DFT results

When the (100) surface of Cs3TbF6 (space group Fm-3m) (ending in half a plane of Cs over F, from the bulk band edges) is calculated with r2SCAN (remark: 4f levels left out), the ionization potential is 6.83 eV.
When the (011) surface of BaF<sub>4</sub> (space group No. 11) (outermost layer a half-occupied layer of F, subsurface a half-occupied layer of F and F, from the bulk band edges) is calculated with r2SCAN, the ionization potential is 8.94 eV.
When the (112) surface of LaCuTeSe (space group No. 14) (outermost layer Te (out of La<sub>2</sub>CuTeSe), subsurface La<sub>2</sub>CuSe (out of La<sub>2</sub>CuTeSe) and Se, from the bulk band edges) is calculated with HSE06, the ionization potential is 5.15 eV.
We ran r2SCAN+U on the (10-11) surface of Ca4NiO6 (space group R-3c) (ending in O over 2 Ca, from the bulk band edges) and found that its ionization potential is 4.25 eV.